First-principles data

- tetragonal ordered Sc0.5In0.5N (#141), pressure: 5 GPa: GGA-PBEsol lowest zone-center optical phonon frequency (negative if imaginary) 144.1 cm^-1, average κL at 300 K 15.33 W m-1 K-1, phonon thermal conductivity perpendicular to the c-axis at 300 K 15.85 W m-1 K-1, κL,c(300 K) 14.28 W m-1 K-1, mean κ_lat of the monoisotopic crystal at T = 300 K 15.34 W m-1 K-1
- rhombohedral Ti3S3Se2Te (#146), under uniaxial strain of +1.2% in the [0001] direction: r²SCAN electronic density of states near the Fermi level (within about 0.2 eV) 0.267 states/eV per atom
- hexagonal BaAu (#194): SG4 electronic density of states near the Fermi level (within about 0.2 eV) 0.595 states/eV per atom, average Fermi velocity 4.416 10⁵ m/s, isotropic shear modulus μ (Hill approximation) 15.97 GPa, VRH Young's modulus 42.11 GPa, second-order elastic constant C11 55.64 GPa, second-order elastic constant C12 29.57 GPa
- Li2HgSiS3Se (Cm): GGA-PBEsol bulk modulus K 43 GPa
- TaNb2Te6H3 (Cm): SCAN+rVV10 (remark: doubtful) hole eff. mass (directional harmonic avg.) 0.423 mₑ
- trigonal Mn2NiPt9 (#164), +2.4% isotropic strain within the (0001) plane: HSE calculated energy gap 0.00 eV
- Li2RaSiS4 (I-42m): PET-MAD-S 1.6 (machine-learned potential) cell volume per atom 23.4 Å³/atom
- tetragonal CdO (cadmium monoxide) (#87), under uniaxial strain of +2.4% in the [100] direction: DD-r²SCANH calculated energy gap 2.12 eV [observed: unstrained CdO (phase not stated): band gap 0.84 eV (indirect)]
- orthorhombic CdHg2Se2Te (#44): PET-OMat-S (machine-learned potential) cell volume per atom 32.6 Å³/atom
- tetragonal Sr3Sc2O6 (#139), -2.4% isotropic strain within the (001) plane: HSE calculated energy gap 3.95 eV
- trigonal W3NbSi2C6 (#156): GGA-PBEsol (remark: without LO-TO splitting) maximum zone-center phonon frequency (no LO-TO splitting) 760 cm^-1
- HgMoO4 (C2/c), +2.4% biaxial strain in the (100) plane: r²SCAN (remark: without LO-TO splitting) maximum zone-center phonon frequency (no LO-TO splitting) 938 cm^-1